DFT results

According to DFT-PBE, the (010) face of Pd2SiGe (space group Pmc21) (6.2 Å thin film) has a calculated band gap Eg of 0.00 eV.
At the HSEsol level, MnRh2O4 (space group Fd-3m) (remark: not the ground state; doubtful: the step to a band edge, which was taken from another method's bands, may not hold here) shows a calculated band gap Eg of 2.83 eV.
According to DFT-PBE, the (0001) face of Fe3Co2 (space group R-3m) (4.1 Å thin film) has a calculated band gap Eg of 0.00 eV.
In experiments on bulk ZrO2 (tetragonal, P42/nmc), the band gap is 5.8 eV. According to PBE0@PBE, the (100) surface of ZrO2 (space group P42/nmc) (7.2 Å film) has a calculated band gap Eg of 6.19 eV.